| crystal | symmetry | functional | theoretical band-gap energy [eV] |
|---|---|---|---|
| WFeIr2 | P4/mmm | DFT-LDA | 0.0 |